DFT results

We ran PBE0-D3(BJ)/SMD//B3LYP-D4 on aqueous-phase Si–F scission of Si(OH)₃-F by the OH⁻ ion (6 extra explicit H2O, [etchant] = 1 M, associative pathway) (remark: this method missed its lab check; the change with temperature is unreliable) and found that its log10 of the Eyring rate per bond in s⁻¹ (80 °C, 1 mol/L of etchant) is 3.8.
We ran r²SCAN on Pd diffusion along the Σ7 (21-30)[0001] symmetric tilt grain boundary in hcp Ru (remark: this method missed its lab check) and found that its segregation energy from its most stable site in bulk Ru (negative if bound) is -0.82 eV.
We ran RPBE//rev-vdW-DF2 on the reaction Ir(EtCp)(CO)2* → Ir(EtCp)(CO)* + CO* on Ir(111) precovered with 5.6 CO per nm² (surface cell area 1.61 nm²) (remark: any barrier to entering the layer is left out) and found that its energy of the transition state relative to the gas-phase reactant is 0.77 eV.
We ran PBEsol ΔSCF on r²SCAN+rVV10 geometries on a C atom (in CO; bonded to O, and to 2 Pt of the surface) of the adsorbed product of the step CoCp(CO)2 → Co(C5H5)(CO)* + CO* on bare Pt(111) surface (surface concentration Γ = 0.94 nm⁻²) (remark: not checked against measurements; not fully relaxed in its magnetic state; the product may have lower forms) and found that its core-level C 1s binding-energy shift (relative to C bonded to O and Co in gaseous CoCp(CO)2, after adding the adsorbate-free surface's work function) is -0.88 eV.
When the intermediate in the aqueous cleavage of the Si-N bond of SiH(OH)2-NHSiH3 (a cluster model of silicon nitride) by H2F3⁻ (3 further explicit waters, etchant at 1 mol/L, associative path; at this point: adduct) is calculated with ωB97M-V/SMD//B3LYP-D4, the Si-N Wiberg bond order (bond to the leaving group) is 0.32, the intrinsic atomic orbital charge on the central Si is 1.65 e, the intrinsic atomic orbital charge on the leaving N is -0.95 e and the Si-F Wiberg bond order (new bond) is 0.51.
When the band of the up-and-down vibration of H bonded to three W (mixed with the in-plane vibration of H bonded to three W; one mode per cell) at the reacting site after the step aniline → NHPh* + H* (aniline dissociates at a bond to H) on pristine W(110) (cell area 1.1 nm²) is calculated with PBEsol (remark: such values missed their lab check in r2SCAN+rVV10; the product may have lower forms), the harmonic wavenumber is 1364 cm-1.
We ran HSE06 on an unsaturated bond on a Si atom bonded to three other Si atoms, close to the interface of HfSiO₄ on Si(001) (0.6 Å into the Si from interface 1, the upper (001) face of Si against HfSiO4, total charge 0, reaction: Si• + H2S → Si-SH + H) (remark: one path at one site in one model; a route with other bond changes is lower; the released atom ends up bonded, not free; an end point may not be fully relaxed; more than one step, with one saddle converged; the path dips below its start; not checked against measurements) and found that its forward barrier is 0.66 eV.
We ran r²SCAN with half a core hole on an O atom (neighbours Ga at 1.79 Å (which has 4 O), In at 2.16 Å (5 O), In at 2.21 Å (5 O)) in amorphous indium gallium zinc oxide with an atomic ratio of In:Ga:Zn = 2:2:1 (defect-free, melt-quenched sample 5, broadened by 1 eV, energy scale aligned to the experimental peak of ZnO) (remark: not checked against measurements; a learned potential made the glass) and found that its peak cross-section of the O K-edge absorption (1st of 2 peaks) is 1.25 Mb and its peak cross-section of the O K-edge absorption (2nd of 2 peaks) is 0.92 Mb.
We ran r²SCAN on interstitial Hf (Hfᵢ) diffusion in zinc-blende indium phosphide (No. 216) (path: the lowest for long-range travel, charge +2) (remark: this method missed its lab check) and found that its migration barrier at a hydrostatic volume change of -1.5% is 1.286 eV, its migration barrier at a hydrostatic volume change of +1.5% is 1.340 eV, its migration barrier at -2% biaxial strain in the (001) plane in the most favourable orientation is 1.266 eV, its migration barrier at +2% biaxial strain in the (001) plane in the most favourable orientation is 1.322 eV, its migration barrier at -1% strain under uniaxial stress along [110] in the most favourable orientation is 1.316 eV and its migration barrier at +1% strain under uniaxial stress along [110] in the most favourable orientation is 1.317 eV.
We ran rev-vdW-DF2 on Th diffusion along the coincidence interface of Ir(111) with two sheets of graphene (matched at 13:16 surface cells, rotated by 13.9°, graphene strained by -0.5% and -0.5%) (remark: the same calculation in r2SCAN missed its lab check; an idealized interface) and found that its migration barrier of the pair of substitutional Th and a vacancy on Ir sites (along [-101]) is 2.17 eV, its migration barrier of the pair of substitutional Th and a vacancy on Ir sites (along [1-21]) is 2.17 eV, its migration barrier of the Th interstitial or interstitialcy (along [-101]) is 2.59 eV and its migration barrier of the Th interstitial or interstitialcy (along [1-21]) is 2.59 eV.
When a Ge–C defect pair (Ge_C–Cᵢ) in cubic diamond (carbon) (charge -1, spin 1/2, about Cs symmetry, nucleus: C with 3 C at 1.40 to 1.44 Å and 1 Ge at 1.81 Å, 1.4 Å from the atom with the most spin) is calculated with HSE06, the principal ¹³C hyperfine value (smallest in size) is -26.4 MHz, the principal ¹³C hyperfine value (middle in size) is -26.6 MHz, the principal ¹³C hyperfine value (largest in size) is -30.7 MHz and the core-polarization part of the isotropic ¹³C hyperfine coupling is 3.39 MHz.
We ran r²SCAN ΔSCF on r²SCAN+rVV10 geometries on a surface Cu atom (bonded to 2 H and O, and to B of the adsorbate; 0.5 Å below the adsorbate-free surface's top heavy atom) beside reacted B2H6 (rearranged) on bare Cu₂O (111) substrate (surface concentration Γ = 0.81 nm⁻²) (remark: its lab check passed, but had no case like this; another termination may be more stable; the surface is metastable, as it has a lower form; includes a rearrangement of the slab; other products may be lower; less sure for a transition metal in a compound) and found that its core-level Cu 2p3/2 binding-energy shift (relative to the substrate's own line) is 0.49 eV, its initial-state part of the Cu 2p3/2 shift (relative to the substrate's own line) is -0.12 eV and its final-state (screening) part of the Cu 2p3/2 shift (relative to the substrate's own line) is 0.61 eV.